Simulation summary

crystal, space group, system, theory, remark, defect formation energy [eV]
InGa2AlP4, P3m1, "point defect P_{Al}^0, 32-atom cell, from the pure elements", vdW-DF-C09, doubtful: it includes the strain energy of another functional's geometry, 2.7
Pb7SnSe8, P-1, "point defect V_{Se}^0 (site 2 of 4), 32-atom cell, from the pure elements", AM05, doubtful: it includes the strain energy of another functional's geometry, 2.4
O3-NaTiS2, -, "point defect Na_{i}^0, 28-atom cell, from the pure elements", AM05, doubtful: it includes the strain energy of another functional's geometry, 1.8
BaCuBiTe3, P-1, "point defect V_{Bi}^0, 36-atom cell, from the pure elements", HSE06, doubtful: it includes the strain energy of another functional's geometry, 2.7
Zr6CI12, R-3, "point defect H_{i}^0, 38-atom cell, from the pure elements", MACE-MPA-0 (machine-learned potential), -, -0.1
Mg3RuRh2Sn3, P-62m, "point defect V_{Mg}^0, 27-atom cell, from the pure elements", HSE06, doubtful: it includes the strain energy of another functional's geometry, 2.1
LaAuSi, P63mc, "point defect V_{La}^0, 24-atom cell, from the pure elements", HSE06, doubtful: it includes the strain energy of another functional's geometry, 4.7
CuInS2, R3m, "neutral S vacancy (next to 1 Cu and 3 In), 28-atom cell, from the pure elements", SevenNet-0 (machine-learned potential), -, 1.4
NbPt12Al3, P4/mmm, "point defect V_{Pt}^0 (site 4 of 5), 32-atom cell, from the pure elements", r2SCAN-L, doubtful: it includes the strain energy of another functional's geometry, 1.2
Sr2AgAuO4, C2/m, "point defect F_{i}^0, 24-atom cell, from the pure elements", HSE06, doubtful: it includes the strain energy of another functional's geometry, -0.5
MnFeAl12, Amm2, "point defect V_{Al}^0 (next to 9 Al, 1 Fe and 1 Mn), 28-atom cell, from the pure elements", HSE06, doubtful: it includes the strain energy of another functional's geometry, 1.6
CsRhSe2, P-3m1, "point defect V_{Cs}^0, 36-atom cell, from the pure elements", r2SCAN, -, 1.4
MgIn2HfO6, R3, "neutral Mg vacancy, 40-atom cell, from the pure elements", PET-OMat-S (machine-learned potential), -, 8.7
LaAuS2, Pbcm, "point defect S_{i}^0, 32-atom cell, from the pure elements", PBEsol, -, 1.2
PtPd14Bi, Amm2, "point defect V_{Pd}^0 (site 2 of 7), 32-atom cell, from the pure elements", SevenNet-l3i5 (machine-learned potential), -, 0.9
Mg3MnN3, P3, "point defect Mn_{Mg}^0, 42-atom cell, from the pure elements", PET-OMat-S (machine-learned potential), -, 1.2
Ga6P2AsSb3, P1, "neutral As-on-Ga antisite (site 5 of 6), 24-atom cell, from the pure elements", r2SCAN, -, 1.9
CuGeF6, P-1, "neutral Cu-on-Ge antisite, 32-atom cell, from the pure elements", SOGGA11, doubtful: it includes the strain energy of another functional's geometry, 5.8
LiBeAs, P63mc, "point defect Be_{Li}^0, 72-atom cell, from the pure elements", LDA, doubtful: it includes the strain energy of another functional's geometry, 3.1
Pt5Cu4, P1, "point defect V_{Pt}^0 (site 2 of 5), 36-atom cell, Pt-rich", PBEsol, -, 1.4
In2PAs, Pmm2, "neutral In vacancy (site 2 of 5), 32-atom cell, from the pure elements", r2SCAN, doubtful, 4.5
Ni4GeSi, P4mm, "point defect V_{Si}^0, 24-atom cell, from the pure elements", LDA, doubtful: it includes the strain energy of another functional's geometry, 3.7
Al2S3, C2/m, "neutral S vacancy (site 2 of 3), 60-atom cell, Al-rich", r2SCAN+rVV10, -, 2.0
BaPtAl6, P4/mmm, "point defect Al_{i}^0, 32-atom cell, from the pure elements", SCAN, doubtful: it includes the strain energy of another functional's geometry, 0.8